First-principles data

Calculations on Sr₈BiSb₃O₂ (space group Amm2) with r²SCAN yield an average distance d_avg from Sb to the 9 nearest atoms of 3.495 Å.
With r²SCAN, we obtain for Sr₄BiSbO (space group Cmcm) an average distance d_avg from Sb to the 9 nearest atoms of 3.502 Å.